MgAg2SnS4 (P-42m) / LDA / V/N: 22.9 Å3/atom